DFT results

| compound | symmetry | case | functional | ionization energy [eV] |
|---|---|---|---|---|
| BiCuPdSe3(001) surface | P212121, #19 | 20.0-Å-thick slab | DFT (PBEsol) | 5.14 |
| CdMg2Se5Zn2(100) surface | Imm2, #44 | 4.1-Å-thick slab | HSE06 hybrid DFT | 6.62 |
| InAl3As3Sb | R3m | (11-20) surface, 8.4 Å film | HSE06 hybrid DFT | 5.48 |
| ilmenite-type GeO3Zn(10-11) surface | - | 8.2-Å-thick slab | HSE06 hybrid DFT | 8.25 |
| CoSI | C2/m | sheet, 2 layers | DFT-LDA | 5.10 |
| Ba2GaSe | Cmcm | (001) surface, 4.5 Å film | r2SCAN meta-GGA | 2.03 |
| SiBiTe3 | - | sheet | DFT-LDA | 5.55 |
| Ca5O6Sr(010) surface | C2/m, #12 | 5.1-Å-thick slab | DFT (PBEsol) | 3.30 |
| BeLiN(001) surface | P21/c, #14 | 7.1-Å-thick slab | HISS | 5.93 |
| Hf3N4 | R-3m | (11-20) surface, 8.5 Å film | optB88-vdW | 3.40 |
| TiS2I2 | - | sheet | DFT (PBEsol) | 5.77 |
| BrHOSr(010) surface | C2/m, #12 | 8.5-Å-thick slab | r²SCAN+D3(BJ) | 6.11 |
| Ga2NP | Pmc21 | (110) surface, 12.1 Å film | HSE06 hybrid DFT | 5.75 |
| Mg3N2(11-20) surface | R-3c, #167 | 5.4-Å-thick slab | BEEF-vdW | 3.15 |
| AsBaCu(001) surface | P213, #198 | 9.9-Å-thick slab | AM05 | 2.55 |
| GeSeSnTe(010) surface | Cc, #9 | 8.4-Å-thick slab | DFT (PBEsol) | 4.69 |